MoC [P-6m2], interstitial aluminum (Alᵢ) diffusion by r2SCAN meta-GGA (remark: not checked against measurements) => migration energy in the (001) plane 2.13 eV, E_m (3D), upper bound 4.78 eV, dissolution energy of Al at the rate-limiting saddle point (reference: bulk aluminum) 7.64 eV
bare W(110) versus methylated amorphous SiO₂ (a model of SiOCH), with 2.8 Si-CH₃ and 1.4 OH per nm², initial uptake of bis(ethylcyclopentadienyl)ruthenium after the inhibitor aniline (100 Pa; a full layer wherever it stays), under 10 Pa of precursor by transition-state theory on r2SCAN+rVV10 (no better than guessing on published processes) (remark: this method missed its lab check on sticking probabilities; first steps on ideal surfaces, not a film's selectivity; one patch of a glass that a learned potential made; the limits are for a further step that takes 1 s or no time; the slab may have a lower form; this approach missed its lab check on selectivity; uptake on SiOCH is rough; uptake on W(110) may be too high) => lower limit of log_10[R_uptake(W(110))/R_uptake(SiOCH)] at 150 °C 18.8, upper limit of the log10 uptake-rate ratio W(110)/SiOCH at 150 °C 22.8
O vacancy near the Si(001)/SiO₂ boundary (model no. 3), 2.7 Å into the a-SiO₂ layer from interface 1, bonded to 2 Si, E_F at E_V(Si), reference: O₂ molecules by HSE06 hybrid DFT (remark: one site in one model; not converged with the cell's size; not checked against measurements) => defect formation energy in charge state +2 8.64 eV
polar orthorhombic ZrO₂ (space group 29) with cation-site Ca at 9.38% and compensating O vacancies on 4.69% of the O sublattice, zero stress, one Zr₂₉Ca₃O₆₁ special quasirandom structure (SQS) by r2SCAN+rVV10 (remark: not checked against measurements; the polar phase is strongly distorted) => one third of the trace of the optical dielectric tensor 4.83
the gas-phase dissociative electron attachment e⁻ + HMe-amd → CH3NHCNCH3 + CH3⁻, parent molecule: N,N'-dimethylacetamidine by B2GP-PLYP-D3(BJ)//ωB97X-D3(BJ) (remark: not checked against measurements) => thermodynamic threshold energy at 0 K 3.72 eV
amorphous SiO₂ surface with an OH density of 4.1 nm⁻², reaction O-H* + Ru(acac)3 → O-Ru(acac)2* + Hacac (Ru(acac)3 = tris(acetylacetonato)ruthenium) at a full inhibitor layer of (dimethylamino)trimethylsilane (bound by SiMe3(NMe2) + H* → SiC3H9* + C2H7N; 2.8 per nm²), simulation cell cross-section 1.45 nm² by rev-vdW-DF2//r2SCAN+rVV10 (remark: not checked against measurements; crowded by its periodic images; from a constrained structure, not a true saddle; one patch of a glass that a learned potential made; the slab has a lower form) => activation barrier relative to the adsorbed state 4.06 eV
InGaZnO₄ (amorphous, low density, 5.24 g/cm³), O atom (of a hydroxyl; neighbours Ga at 1.88 Å (which has 4 O), In at 2.15 Å (5 O); H at 0.966 Å; 0.97 Å from the defect) at interstitial H (charge +1; as a hydroxyl; nearest metals Ga at 2.4 Å, In at 2.6 Å, Zn at 3.2 Å, Zn at 3.4 Å and Ga at 3.8 Å) by r2SCAN with half a core hole (remark: such values missed their lab check; a learned potential made the glass; the structure isn't a minimum in HSE06) => O K-edge absorption onset shift relative to the same atom without the defect 2.63 eV, change in oxygen K-edge X-ray absorption centroid energy from that of the same atom without the defect 1.73 eV
alpha-Al2O3 [R-3c], Si on Al's site next to a vacancy of O, charge -2, spin 1/2, about C1 symmetry, nucleus: Al with 5 O at 1.79 to 2.16 Å, 2.33 Å from the atom with the most spin by HSE06 hybrid DFT (remark: the isotropic part lacks core polarization) => principal ²⁷Al hyperfine coupling of smallest magnitude 103 MHz, principal ²⁷Al hyperfine coupling of second-largest magnitude 104 MHz, largest-magnitude principal value of the ²⁷Al hyperfine tensor 122 MHz
pristine Co(0001), ordered monolayer of the thiol C8H18S (R-SH → RS* + ½ H2, R = octyl), molecules packed at 4.76 per nm², 1 to a cell by optB88-vdW on rev-vdW-DF2 geometries (remark: not checked against measurements) => monolayer formation energy per molecule from the uncoated substrate and the vapor (negative values favorable) -2.52 eV
Ru at the Σ11 (113)[1-10] symmetric tilt grain boundary in fcc Cu, substituting for Cu, 4.72 solute atoms per nm² by LAK + Landauer transport (remark: the same calculation in r2SCAN missed its lab check on pure metals' clean boundaries; the solute hardly binds there; the solute's site lies off the boundary plane; may not be converged) => Δγ_GB (specific resistance change from the clean GB) 0.538 fΩ m², resistance-area product 0.605 fΩ m², mean reflection coefficient for electrons 40.6 %, Landauer conductance divided by cross-sectional area 0.6716 ×10¹⁵ S/m²
zb-AlN:Sc with Sc on 25% of cation sites, zero stress, one Al₃₆Sc₁₂N₄₈ special quasirandom structure (SQS) by DFT (PBEsol) => cell length a 4.494 Å
P21/c monoclinic phase of Hf₀.₅Zr₀.₅O₂ with Si dopants occupying 6.25% of cation sites, in-plane lattice fixed to the polar phase's (001) plane at +1% biaxial strain, most stable orientation of this phase, one Hf₁₅Zr₁₅Si₂O₆₄ special quasirandom structure by r2SCAN+rVV10 => average Bader charge per Si atom 3.29 e, average Bader charge per Hf atom 2.72 e, average Bader charge per Zr atom 2.68 e, average Bader charge per O atom -1.37 e